Simulation summary

With DD-RSH-CAM, we obtain for calcium at the silicon position (CaSi) in sinoite (disilicon dinitride oxide) (remark: this charge state isn't settled) a distance between Ca and its nearest neighbor O in the -1 charge state of 2.03 Å, a magnitude of the Ca displacement from its lattice site for defect charge -1 of 0.93 Å, a distance between Ca and its nearest neighbor O in the -2 charge state of 2.03 Å and a magnitude of the Ca displacement from its lattice site for defect charge -2 of 0.42 Å.
Calculations on calcium at the silicon position (CaSi) in low quartz (silicon(IV) oxide) with r2SCAN (remark: this charge state isn't settled) yield a distance between Ca and its nearest neighbor O in the 0 charge state of 2.15 Å, a magnitude of the Ca displacement from its lattice site for defect charge 0 of 1.53 Å, a distance between Ca and its nearest neighbor O in the -1 charge state of 2.08 Å, a magnitude of the Ca displacement from its lattice site for defect charge -1 of 0.58 Å, a distance between Ca and its nearest neighbor O in the -2 charge state of 2.14 Å and a magnitude of the Ca displacement from its lattice site for defect charge -2 of 0.29 Å.